Calculated properties

r2SCAN meta-GGA gives Ta6O7 (#225) a modulus of rigidity (G) of 156 GPa and an elastic modulus (E) of 392 GPa.
ensemble Monte Carlo (on r2SCAN's valleys corrected by HSE06) gives MgHg2ZnSe4 (#121) (bands: hse06, direction: fastest, kelvin: 300, field: 100, length: 50) a maximum electron drift velocity of 1.72 10⁷ cm/s and an electron v_avg from x = 0 to 50 nm under an applied field of 100 kV/cm of 3.95 10⁷ cm/s.
r2SCAN's bands fitted to HSE06's (with spin-orbit coupling) gives As2Te2Se (#14) (temperature: 600, bands: hse06, carriers: electrons, doping: 19) an energy gap E_g of the band structure used, at the HSE06+SOC level of 1.38 eV.
r2SCAN meta-GGA predicts that the (100) CoGa4Al surface (#140) (spin polarization neglected) has a surface energy γ of 1.1 J m-2.
r2SCAN+U predicts that delafossite LaCuO2 (R-3m) (temperature: 300) has a r²SCAN+U Boltzmann transport lattice thermal conductivity κ_lat along [001] at 300 K of 22.32 W m⁻¹ K⁻¹.
r2SCAN meta-GGA gives Nb6CdSi (#210) a density of 8.23 g/cm^3, a decomposition energy ΔE_d (compound minus competing phases) of 94 meV/atom, a cohesive energy (E_coh) of 5.69 eV atom⁻¹ and a N(E_F) of 1.08 per eV per atom.
r2SCAN+rVV10 predicts that the (02-21) Sb2As surface (#164) (remark: perhaps lowered by a distortion) has a surface energy γ of 0.4 J m-2.
HSE06 hybrid DFT gives CaGe2O5 (P-1) a calculated lowest direct bandgap of 4.74 eV.
r2SCAN meta-GGA gives BaHgGeTe4 (#40) a net magnetization of 0.0 μB per atom.
r2SCAN meta-GGA gives La3Y9Sc7Ga12SbO48 (#146) a bulk modulus B_0 of 157 GPa.
r2SCAN+rVV10 predicts that CsKSb (#62) has a calculated lowest direct bandgap of 0.50 eV.
r2SCAN, for its lowest face gives LiPtAsO5 (#2) a surface energy of 0.17 J m-2 and an ionisation energy (IE) for this crystal face of 6.55 eV.
r2SCAN+rVV10 gives Nb3As (Pm-3n) a net magnetization of 0.0 μB per atom.
r2SCAN meta-GGA gives In(TeO3)F (Pnma) an ε_∞ (r2SCAN) of 3.33.
r2SCAN meta-GGA gives TaMo (Pm-3m) (wavelength: 633, thickness: 10) a minimum ħω_p over polarizations of 8.05 eV, an E_p,mid/E_p,max of the three principal plasma energies of 1, a power reflection coefficient at 633 nm of 54 %, a −Re(ε)/Im(ε) at a wavelength of 633 nm of 0.17, a lightness L* of 76 and an a* (CIE 1976 L*a*b*) of 3.
harmonic phonons in HSE06 (with PBEsol+U's Born charges) gives Ba4SrFeSb2O12 (#41) (element: Sr) a lowest HSE06 optical phonon frequency at Γ (negative if imaginary) of -31 cm^-1, a maximum HSE06 phonon frequency at Γ (no NAC) of 764 cm^-1, a phonon ω_min over cell-doubling q (HSE06, < 0 if imaginary) of 37 cm^-1, a HSE06 most negative phonon frequency (0 if no imaginary modes) of -31 cm^-1 and a phonon ω_max (HSE06) of 808 cm^-1.